Computed values

O(2×1)/Mo(110) with threefold-hollow adsorption at θ_O = 0.5, surface Mo atom (bonded to O and 10 Mo, and to O and Ru of the adsorbate; 1.1 Å below the adsorbate-free surface's top heavy atom) beside reacted RuO4 (split into O3Ru (on Mo) and O (on Mo)), adsorbed at an areal density of 0.89/nm²; r2SCAN ΔSCF on r2SCAN+rVV10 geometries (remark: its lab check passed, but had no case like this; other products may be lower); Mo 3d5/2 XPS peak position on a Fermi-referenced binding-energy scale calibrated with one measured line 228.23 eV; XPS chemical shift of Mo 3d5/2 from the substrate component 0.33 eV; Mo 3d5/2 core-level shift excluding final-state screening, relative to the same line of the substrate 0.41 eV; final-state component of the Mo 3d5/2 CLS (referenced to the substrate line) -0.08 eV